Calculated properties

| Formula | Symmetry | System | Functional | Result |
|---|---|---|---|---|
| In3Al2As4Sb (0 1 0) | Cm | 4.3 Å thick film | HSE06+D3(BJ) | ionisation energy 5.63 eV |
| ZnGeN2 | R-3m | - | GGA-PBEsol | ω_max(Γ) of the simulation cell 626.8 cm-1 |
| Zr3Si3N8 | R3 | neutral interstitial F (F_i), vs. pure elements, 28 atoms/cell | GGA-PBEsol | ΔE_f -1.81 eV |
| AgInAsI | R3m | (11-20) surface, 4.3 Å film | LDA | electron affinity (EA) 3.76 eV |